Computed values

PbDyCuSe3 (No. 62) by DFT-r2SCAN → bulk modulus K 52 GPa
Ba3Co(CN)3 (No. 176) by r2SCAN+rVV10 → bulk modulus K 58 GPa
HgZn2S3 (Cc) by r2SCAN+rVV10 → bulk modulus K 74 GPa
Sc2V2C3 (No. 12) by r2SCAN+rVV10 → bulk modulus K 174 GPa
V13Cr3 (No. 38) by DFT-r2SCAN → bulk modulus K 205 GPa
BaZn2(AsO4)2 (P21/c) by r2SCAN+rVV10 → bulk modulus K 80 GPa
Pb31TcSe32 (I4/mmm) by r2SCAN+rVV10 → bulk modulus K 54 GPa
double perovskite Ba2MgMoO6 by r2SCAN+rVV10 → bulk modulus K 140 GPa
HgZn2Se3 (Imm2) by DFT-r2SCAN → bulk modulus K 60 GPa
Pb2CdI6 (No. 162) by r2SCAN+rVV10 → bulk modulus K 15 GPa
Sr3Ga2O6 (No. 139) by r2SCAN+rVV10 → bulk modulus K 130 GPa
ScNi12B6 (Cmc21) by DFT-PBEsol → bulk modulus K 210 GPa
LiNi6Si4 (No. 187) by DFT-r2SCAN → bulk modulus K 172 GPa
HfCo4Ge2 (No. 136) by DFT-r2SCAN → bulk modulus K 175 GPa
MgZr3Zn4 (No. 229) by DFT-r2SCAN → bulk modulus K 100 GPa
Zr10Ga3Sb3 (No. 189) by DFT-r2SCAN → bulk modulus K 116 GPa
TiGa31Sb24As8 (No. 1) by r2SCAN+rVV10 → bulk modulus K 59 GPa
AgHg2BS4 (No. 82) by r2SCAN+rVV10 → bulk modulus K 76 GPa
Hf6FeGa2 (P-62m) by DFT-PBEsol → bulk modulus K 128 GPa
ZrB (No. 63) by DFT-r2SCAN → bulk modulus K 174 GPa
Bi7TiSb24S48 (Cm) by r2SCAN+rVV10 → bulk modulus K 32 GPa
LiTaSiO5 (No. 14) by DFT-r2SCAN → bulk modulus K 135 GPa
BaAu2SnS4 (No. 20) by r2SCAN+rVV10 → bulk modulus K 38 GPa
InSbTe3 (No. 166) by r2SCAN+rVV10 → bulk modulus K 30 GPa